DFT results

Calculations on Cs$_7$SrHg$_4$Ge$_4$Te$_{16}$ (space group P1, triclinic) with HSEsol yield a formation enthalpy of -0.65 eV per atom.
With DFT-PBEsol, we obtain for CrNi$_{27}$Si$_{26}$ (space group Pm-3m, cubic) (remark: the magnetic order is undecided) a largest atomic magnetic moment of 1.76 μ_B, a volume magnetization μ$_{0M}$ of 0.05 T and a magnitude of the spin polarisation P at the Fermi energy of 19 %.
With DFT-r2SCAN, we obtain for Zn$_2$GeS$_4$ (space group I-4, tetragonal) a net magnetic moment μ of 0.00 μB/atom.
Calculations on Pr$_5$AgSn$_3$ (space group P6$_3$/mcm, hexagonal) with r2SCAN+rVV10 (remark: 4f moments left out) yield a largest atomic magnetic moment of 0.34 μ_B, a volume magnetization μ$_{0M}$ of 0.08 T, a magnitude of the spin polarisation P at the Fermi energy of 65 % and an E(lowest non-FM order) − E(FM) of 16 meV per magnetic atom.
With r2SCAN+U, we obtain for FeAsO4 (space group Pnma) a bulk modulus B of 94 GPa.
With an optimally tuned hybrid (PBE-based, with a spin-orbit correction), we obtain for AgAlSeS (space group Cc, monoclinic) a calculated E$_g$^dir − E$_g$ (optimally tuned hybrid) of 0.00 eV.
With HSEsol, we obtain for chalcopyrite AgGaSe$_2$ a calculated smallest direct gap of 1.35 eV, a D$_{calc}$ of 5.77 g/cm^3 and an E$_{hull}$ (compound itself excluded from the hull) of -60 meV/atom. When it is measured, the band gap is 1.81 eV (298 K, direct) and the density is 5.84 g/cm³ (chalcopyrite, X-ray).
With HSE06+D3, we obtain for Ga36Se35S (space group P3m1) a calculated bandgap energy of 1.78 eV.